First-principles data

| compound | symmetry | case | functional | remark | result |
|---|---|---|---|---|---|
| P replacing Cu at the metastable variant of the coincidence interface between θ-CuAl₂(001) with Al termination and WC-type TaN(0001) with N termination | - | 1 solute per 1.08 nm², 3:15 surface unit cell match, twist angle 15°, TaN strain 0.1% and -3.7% | RPBE | not checked against measurements; an idealized interface, with no sites tried inside the TaN; the clean interface may be only metastable; a lower structure may exist | ΔE_seg for the lowest-energy segregation site, bulk CuAl₂ substitutional reference (negative = attractive) -0.90 eV |
| single magnesium adatom supported on monolayer HfS₂ in the 1T phase | - | - | transition-state theory on HSE06//r2SCAN+rVV10 with r2SCAN+rVV10's prefactor | the same calculation in r2SCAN+rVV10 missed its lab check on barriers; the program warned about an electronic state; may depend on the cell and k-mesh | adatom hop rate per path along the easy diffusion direction at 25 °C 8.1e+07 s⁻¹; adatom hop rate per path along the easy diffusion direction at 100 °C 9.2e+08 s⁻¹; adatom hop rate per path along the easy diffusion direction at 250 °C 1.5e+10 s⁻¹; adatom hop rate per path along the easy diffusion direction at 400 °C 6.9e+10 s⁻¹ |
| monoclinic ZrO₂ | P2₁/c | substitutional Mn impurity at the Zr site, charge 0, spin 3/2, about C1 symmetry, nucleus: O with 1 Mn at 1.84 Å and 2 Zr at 2.10 to 2.18 Å, 1.84 Å from the atom with the most spin | HSE06 | - | p-orbital spin population in the atom's PAW sphere -0.005 electrons |
| sublimation Ti2(C7H17N2O)4O2(s) → Ti2(C7H17N2O)4O2(g) (C7H17N2O has SMILES CN(C)CC([O-])CN(C)C) | - | molecular crystal in C2/c with Z = 2 in the primitive cell, ordered approximant of a disordered structure | rev-vdW-DF2 | this method missed its lab check on differences between like compounds; this functional's sublimation energies depend on the pseudopotentials | static sublimation energy without vibrational contributions 195.2 kJ/mol; latent heat of sublimation at 298 K, estimated by subtracting 2RT from the static energy 190.3 kJ/mol; rigid-molecule static sublimation energy (in-crystal molecular geometry) 210.9 kJ/mol; negative of the intramolecular strain energy in the crystal -15.7 kJ/mol |
| P-4m2 phase of GaAlAs₂ with beryllium substituted for 6.25% of its aluminum atoms (6.8×10²⁰ dopants per cm³) | - | ordered alloy, neutral dopants in a periodic supercell, undoped r2SCAN lattice parameters, without SOC | r2SCAN | not checked against measurements | EV − EF 0.188 eV; EC − EF 1.603 eV |
| a-In–Ga–Zn–O with cation ratio In:Ga:Zn = 1:2:1 | - | O atom (bonded to 3 Ga; 2.74 Å from the defect) at an O vacancy with one H 3.9 Å away (charge -1; as H on metal; the missing O was bonded to 2 Ga and 1 Zn; the metals nearest to the vacant site are Ga at 1.3 Å, Ga at 2.1 Å, In at 2.1 Å, Ga at 3.3 Å and Ga at 3.4 Å) | LAK on r2SCAN geometries | such values missed their lab check; a learned potential made the glass; metals trap two of the electrons, and in HSE06 such forms are almost never as stable as charge +1 | ¹⁷O C_Q 4.30 MHz |
| V_P close to the coherent In₀.₅Ga₀.₅P/GaAs(001) heterointerface, In₀.₅Ga₀.₅P strained to GaAs | - | 6.3 angstroms inside the In₀.₅Ga₀.₅P from interface 1, at a site with 2 Ga and 2 In bonds | HISS | one site in one model; a metastable level in HSE06; the same calculation in HSE06 missed its lab check | (+1/0) charge transition level above the VBM of GaAs 1.06 eV; (0/-1) charge transition level above the VBM of GaAs 1.18 eV; (-1/-2) charge transition level above the VBM of GaAs 1.52 eV |
| a-In–Ga–Zn–O with cation ratio In:Ga:Zn = 1:3:2 | - | O atom (bonded to 1 Ga and 3 Zn at 1.89 to 2.00 Å), quenched, defect-free, sample ID 8 | HSE06 on r2SCAN geometries | such values missed their lab check; a learned potential made the glass | ¹⁷O C_Q 1.73 MHz |
| HfZrO4 | Pc | Ta on Hf's site next to interstitial H, polar orthorhombic phase, Hf and Zr in alternate (001) planes, charge -1, spin 1/2, about C1 symmetry, nucleus: Ta with 1 H at 1.82 Å and 7 O at 2.01 to 2.75 Å, part of the defect and with the most spin | DD-PBE0 on HSE06 geometries | transition-metal guests' couplings missed their lab check; the orbital term is left out, and may be large; the isotropic part lacks core polarization | dipolar hyperfine coupling constant of ¹⁸¹Ta (T in A∥ = a_iso + 2T) 53.1 MHz |
| zinc-blende ZnTe | - | substitutional Ge impurity at the Te site, defects of charge -2 at 1 × 10²⁰ cm⁻³, no scattering by free electrons or holes | r2SCAN + T-matrix and Boltzmann transport | this method missed its lab check on dopants that give free carriers; the defect's scattering is probably a little low; the change in the bonds probably reaches beyond the atoms calculated | κL (300 K, defect IFC perturbation only) 14.8 W/(m·K) |
| H2 adsorbed on Al/Rh-terminated RhAl(110) precovered with 6.9 Cl per nm² | - | 1.01 nm² cell | rev-vdW-DF2 | this method missed its lab check on clean surfaces | adsorption energy E_ads (negative = bound) -0.33 eV |
| crystalline LiF | Fm-3m | etch reaction LiF(s) + iPrOH(g) → Li(OiPr)(g) + HF(g) | ωB97M-V//r2SCAN+rVV10 | only r2SCAN+rVV10 has a lab check's verdict | overall reaction energy per removed atom 3.65 eV |
| Pca2₁ ZrO₂ with Zn on 6.25% and Mo on 6.25% of the cation sites | - | stress-free, Zr₂₈Zn₂Mo₂O₆₄ SQS supercell, one configuration | r2SCAN | not checked against measurements | calculated Eg (counting any defect levels) 2.24 eV |
| gas-phase addition reaction of WO₂Cl₂ with HF giving WO(OH)Cl₂F | - | - | transition-state theory with Eckart tunneling on PW6B95-D3(BJ)//ωB97X-D3(BJ) | not checked against measurements; part of the path wasn't followed, so the barrier may be higher; may be far slower at low pressure | log10 of the high-pressure-limit rate constant (cm³ molecule⁻¹ s⁻¹) at 100 °C -17.5; log10 of the high-pressure-limit rate constant (cm³ molecule⁻¹ s⁻¹) at 200 °C -16.6; log10 of the high-pressure-limit rate constant (cm³ molecule⁻¹ s⁻¹) at 300 °C -16.0; log10 of the high-pressure-limit rate constant (cm³ molecule⁻¹ s⁻¹) at 400 °C -15.6 |
| cluster of 3 gold atoms on a silanized, (101)-oriented α-cristobalite SiO₂ substrate with 2.4 trimethylsilyloxy and 2.4 OH groups per square nanometre | - | lowest-energy geometry found, no chemical reaction with the support | PBEsol | the same calculation in r2SCAN+rVV10 missed its lab check; may include a change of the surface itself; an atom lies within the surface | Eb/n relative to isolated adatoms (positive = attractive) 1.40 eV; reaction energy for cluster(N) → cluster(N−1) + isolated adatom, all adsorbed 0.91 eV; formation energy per atom with respect to bulk metal 1.91 eV; cluster binding energy per atom with respect to atoms in vacuum (> 0 if bound) 1.82 eV |
| wurtzite GaN | - | pair made of a substitutional S impurity at the N site and a substitutional Zn impurity at the Ga site, charge 0, atom: S with 3 Ga at 2.23 to 2.24 Å and 1 Zn at 2.27 Å, part of the defect | r2SCAN | - | ground-state q_Bader(S) -1.01 e |
| amorphous HfO2 with 6.7 OH per nm² | - | Cl atom (in Cl5W; bonded to W, and to Hf of the surface) of reacted WCl6 (split into Cl5W (on Hf and O) and Cl (on Hf)), coverage 0.84 per nm² | r2SCAN ΔSCF on r2SCAN+rVV10 geometries | not checked against measurements; one small patch, and a learned potential made the glass; other products may be lower | Cl 2p3/2 core-level shift (CLS) from the line of Cl bound to W in gas-phase WCl₆ -1.84 eV; Cl 2p3/2 BE shift, initial-state part (reference: Cl bonded to W in gas-phase WCl₆) -1.07 eV; electronic relaxation part of the chlorine 2p3/2 XPS shift, referenced to Cl attached to W in WCl₆ vapour -0.77 eV |
| near-interface O vacancy with added SH, for a-SiO₂ on a-InGaZnO₄ | - | 0.8 Å from interface 1 on the amorphous InGaZnO₄ side | HSE06 | one site in one model; the passivant doesn't stay bonded at the defect; includes a wider rearrangement of the stack; an unsure charge correction; this method missed its lab check | +6/+5 CTL referenced to the VBM of amorphous InGaZnO₄ 1.28 eV |
| a-In–Ga–Zn–O with cation ratio In:Ga:Zn = 1:4:1 | - | O atom (bonded to 1 In, 2 Ga and 1 Zn at 1.85 to 2.24 Å), quenched, defect-free, sample ID 3 | HSE06 on r2SCAN geometries | such values missed their lab check; a learned potential made the glass | ¹⁷O C_Q -2.11 MHz |
| the reaction ZrCpCl3(g) + Si2H6(g) → ZrSi2(s) + CpH(g) + H2(g) + 3 HCl(g) | - | - | rev-vdW-DF2 | this method missed its lab check, putting depositions too far uphill | reaction energy (electronic) 3.05 eV; Gibbs free energy of reaction at 200 °C and 1 bar partial pressure of each gas 1.38 eV; Gibbs free energy of reaction at 300 °C and 1 bar partial pressure of each gas 1.05 eV; Gibbs free energy of reaction at 400 °C and 1 bar partial pressure of each gas 0.72 eV |
| a-InGaZnO₄ surface at a coverage of 6.9 OH/nm² | - | band of the symmetric Si-O stretch of O bonded to C and Si (mixed with the O-C stretch of CH2 bonded to C and O; Ga-O stretch of O bonded to Ga and Si; one mode per cell) at the reacting site after the step O-H* + Si(OEt)4 → O-Si(OEt)3* + EtOH, lateral cell size 1.2 nm² | r2SCAN+rVV10 | such values missed their lab check in r2SCAN+rVV10; one small patch, and a learned potential made the glass; the product may have lower forms | harmonic vibrational frequency 712 cm⁻¹; harmonic wavenumber ν̃ of the deuterated analogue (D instead of H) 681 cm⁻¹ |
| Y atom inserted into amorphous LaAlO₃ | - | εF = Eg/2, referenced to the VBM | r2SCAN+rVV10 on r2SCAN geometries | not checked against measurements; a learned potential made the glass | minimum-energy charge state q 3 e |
| V_O defect in amorphous In-Ga oxide, In/Ga = 2/1 | - | realization no. 2 of the 180-atom cell, electron chemical potential at the CBM, atomic reference ½O₂ | HISS | a learned potential made the glass; not checked against measurements | defect formation energy at the lowest-energy site, q = 0 2.77 eV |
| the gas-phase ligand exchange MoOCl3 + Zn(C2H5)2 → MoO(C2H5)Cl2 + Zn(C2H5)Cl | - | - | transition-state theory with Eckart tunneling on ωB97M-V//ωB97X-D3(BJ) | not checked against measurements; a lower saddle may exist; overstated, as the saddle lies below the reactants | log10 of the high-pressure-limit rate constant (cm³ molecule⁻¹ s⁻¹) at 100 °C -14.1; log10 of the high-pressure-limit rate constant (cm³ molecule⁻¹ s⁻¹) at 200 °C -14.6; log10 of the high-pressure-limit rate constant (cm³ molecule⁻¹ s⁻¹) at 300 °C -14.9; log10 of the high-pressure-limit rate constant (cm³ molecule⁻¹ s⁻¹) at 400 °C -15.1 |